First-principles data

amorphous InZnO_x (In/Zn = 1/5), Zn atom (bonded to 4 O; 2.82 Å from the defect) at interstitial H (charge -1; as a hydroxyl; nearest metals Zn at 2.4 Å, Zn at 2.4 Å, Zn at 2.6 Å, Zn at 2.8 Å and Zn at 2.9 Å) by LAK on r²SCAN geometries (remark: such values missed their lab check; a learned potential made the glass; it may ionize in a larger cell; metals trap two of the electrons, and in HSE06 such forms are almost never as stable as charge +1; includes a lasting rearrangement of the glass) -> C_Q(⁶⁷Zn) 10.6 MHz
amorphous 2:1:2 indium-gallium-zinc oxide, Zn atom (bonded to 4 O; to 5 O without the defect; 2.44 Å from the defect) at an O vacancy (charge +2; the missing O was bonded to 2 In, 1 Ga and 1 Zn; nearest metals Ga at 2.1 Å, Zn at 2.4 Å, In at 2.4 Å, In at 2.6 Å and Ga at 3.2 Å) by LAK on r²SCAN geometries (remark: such values missed their lab check; a learned potential made the glass) -> C_Q(⁶⁷Zn) 18.3 MHz
amorphous In-Ga-Zn oxide (In:Ga:Zn = 4:2:3), Zn atom (bonded to 5 O at 2.00 to 2.17 Å), defect-free, quenched sample 3 by HSE06 on r²SCAN geometries (remark: such values missed their lab check; a learned potential made the glass) -> C_Q(⁶⁷Zn) 13.5 MHz
amorphous In-Zn oxide (In:Zn = 1:2), Zn atom (bonded to 5 O at 1.99 to 2.21 Å), defect-free, quenched sample 2 by HSE06 on r²SCAN geometries (remark: such values missed their lab check; a learned potential made the glass) -> C_Q(⁶⁷Zn) 11.9 MHz
amorphous InGaZnO4 (cooled at 270 K/ps), Zn atom (bonded to 4 O at 1.92 to 2.00 Å), defect-free, quenched sample 7 by DFT (r2SCAN) (remark: such values missed their lab check; a learned potential made the glass; the sign means little, as η is near 1) -> C_Q(⁶⁷Zn) -14.0 MHz, η (EFG) 0.91
amorphous In-Ga-Zn oxide (In:Ga:Zn = 2:2:1), Zn atom (bonded to 4 O; 2.92 Å from the defect) at interstitial H (charge -1; as a hydroxyl; nearest metals Zn at 2.5 Å, In at 2.6 Å, In at 2.6 Å, Zn at 2.9 Å and Ga at 3.0 Å) by HSE06 on r²SCAN geometries (remark: such values missed their lab check; a learned potential made the glass; metals trap two of the electrons, and in HSE06 such forms are almost never as stable as charge +1; includes a lasting rearrangement of the glass) -> C_Q(⁶⁷Zn) 7.1 MHz
amorphous 1:3:6 indium-gallium-zinc oxide, Zn atom (bonded to 5 O; 3.75 Å from the defect) at an O vacancy holding two H (charge +2; as one H on metal and a hydroxyl; the missing O was bonded to 1 Ga and 3 Zn; nearest metals Ga at 1.7 Å, Zn at 2.0 Å, Zn at 2.1 Å, Zn at 2.4 Å and Ga at 3.3 Å) by DFT (r2SCAN) (remark: such values missed their lab check; a learned potential made the glass; includes a lasting rearrangement of the glass) -> C_Q(⁶⁷Zn) 23.7 MHz, η (EFG) 0.52
amorphous InZnO_x (In/Zn = 2/1), Zn atom (bonded to 4 O; 3.23 Å from the defect) at an O vacancy (charge +2; the missing O was bonded to 3 In and 1 Zn; nearest metals In at 2.1 Å, In at 2.2 Å, Zn at 2.3 Å, In at 2.7 Å and Zn at 3.2 Å) by LAK on r²SCAN geometries (remark: such values missed their lab check; a learned potential made the glass; includes a lasting rearrangement of the glass) -> C_Q(⁶⁷Zn) 38.1 MHz
amorphous InZnO_x (In/Zn = 1/1), Zn atom (bonded to 4 O at 1.88 to 2.06 Å), defect-free quenched configuration #4 by LAK on r²SCAN geometries (remark: such values missed their lab check; a learned potential made the glass) -> C_Q(⁶⁷Zn) -30.9 MHz
amorphous In-Ga-Zn oxide (In:Ga:Zn = 1:1:2), Zn atom (bonded to 4 O; 3.59 Å from the defect) at an O vacancy holding two H (charge +2; as one H on metal and a hydroxyl; the missing O was bonded to 2 In and 2 Zn; nearest metals In at 2.0 Å, Zn at 2.5 Å, In at 2.8 Å, Zn at 3.1 Å and Zn at 3.5 Å) by HSE06 on r²SCAN geometries (remark: such values missed their lab check; a learned potential made the glass) -> C_Q(⁶⁷Zn) 21.2 MHz
amorphous In-Ga-Zn oxide (In:Ga:Zn = 1:1:4), Zn atom (bonded to 4 O; 3.98 Å from the defect) at an O vacancy holding two H (charge 0; as two H on metals; the missing O was bonded to 2 Ga and 1 Zn; nearest metals Zn at 1.9 Å, Ga at 1.9 Å, Ga at 2.1 Å, Ga at 3.0 Å and Ga at 3.1 Å) by HSE06 on r²SCAN geometries (remark: such values missed their lab check; a learned potential made the glass; includes a lasting rearrangement of the glass; the sign means little, as η is near 1) -> C_Q(⁶⁷Zn) -11.7 MHz
amorphous InZnO_x (In/Zn = 1/3), Zn atom (bonded to 4 O; 3.19 Å from the defect) at interstitial H (charge -1; as a hydroxyl; nearest metals Zn at 2.3 Å, Zn at 2.4 Å, In at 2.7 Å, Zn at 2.7 Å and Zn at 2.8 Å) by HSE06 on r²SCAN geometries (remark: such values missed their lab check; a learned potential made the glass; it may ionize in a larger cell; metals trap two of the electrons, and in HSE06 such forms are almost never as stable as charge +1) -> C_Q(⁶⁷Zn) -25.9 MHz
amorphous 2:1:3 indium-gallium-zinc oxide, Zn atom (bonded to 4 O; 3.50 Å from the defect) (the lower in coupling of 2 such) at interstitial H (charge -1; as H on metal; nearest metals In at 1.8 Å, In at 2.5 Å, In at 2.9 Å, In at 3.2 Å and Zn at 3.3 Å) by DFT (r2SCAN) (remark: such values missed their lab check; a learned potential made the glass; usually not the lowest form at this charge; the sign means little, as η is near 1) -> C_Q(⁶⁷Zn) 19.1 MHz, η (EFG) 0.96
amorphous GaZnO_x (Ga/Zn = 1/5), Zn atom (with a share of the trapped electrons; neighbours O at 1.92, 2.01 and 2.16 Å; nearest metal Ga at 2.39 Å; 2.51 Å from the defect) at interstitial H (charge -1; as a hydroxyl; nearest metals Ga at 2.4 Å, Zn at 2.5 Å, Zn at 2.5 Å, Zn at 2.6 Å and Zn at 3.0 Å) by DFT (r2SCAN) (remark: such values missed their lab check; a learned potential made the glass; it may ionize in a larger cell; metals trap two of the electrons, and in HSE06 such forms are almost never as stable as charge +1; includes a lasting rearrangement of the glass) -> C_Q(⁶⁷Zn) -18.8 MHz, η (EFG) 0.72
amorphous 2:1:1 indium-gallium-zinc oxide, Zn atom (bonded to 4 O at 1.96 to 2.06 Å), defect-free quenched configuration #7 by HSE06 on r²SCAN geometries (remark: such values missed their lab check; a learned potential made the glass) -> C_Q(⁶⁷Zn) -19.6 MHz
amorphous Ga-Zn oxide (Ga:Zn = 1:2), Zn atom (bonded to 4 O; 2.99 Å from the defect) at interstitial H (charge +1; as a hydroxyl; nearest metals Zn at 2.3 Å, Ga at 2.4 Å, Ga at 2.8 Å, Zn at 3.0 Å and Zn at 3.1 Å) by DFT (r2SCAN) (remark: such values missed their lab check; a learned potential made the glass; includes a lasting rearrangement of the glass; the sign means little, as η is near 1) -> C_Q(⁶⁷Zn) -27.7 MHz, η (EFG) 0.90